Simulation summary

- Cr3NbC4 (No. 221): SevenNet-0 (machine-learned potential) (remark: doubtful: the cell and its end members may not have kept one structure) mixing enthalpy with respect to Fm-3m NbC and Fm-3m CrC 163.5 meV atom⁻¹
- CrNbC2 (No. 123): LDA (VWN) (remark: doubtful: it includes the strain energy of another functional's geometry) mixing enthalpy with respect to Fm-3m NbC and Fm-3m CrC 150.1 meV atom⁻¹